Computed values

- mercury indium selenide (HgIn2Se2) (P-6m2): r2SCAN (remark: with spin-orbit coupling) decomposition energy (negative if stable) 54 meV per atom
- RuSbAs (Pmn2_1): r²SCAN+rVV10 bulk modulus 147 GPa
- CaAl9Bi2Sb7Te (R3m), temperature: 300: r2SCAN lattice thermal conductivity κL in the c direction at 300 K from the phonon BTE with the r2SCAN functional 4.20 W/(m K)
- CdZn2As2 (P42/nmc), (201) surface: r²SCAN+rVV10 (remark: perhaps lowered by a distortion) surface energy per unit area 0.58 J m-2
- Cs4Sn2Br3Cl9 (Cm): r2SCAN average volume per atom 33.0 Å^3/atom
- CsKTi4V6O24 (R-3), temperature: 300: r²SCAN+U κL along c at 300 K (r2SCAN+U, phonon BTE) 1.32 W/(m K)
- 2H-WSe2: r²SCAN+rVV10 bulk modulus 49 GPa; vs experimental value: bulk modulus 72 GPa
- NaBi3Se5 (C2/m): r²SCAN+rVV10 heat of formation -0.61 eV atom⁻¹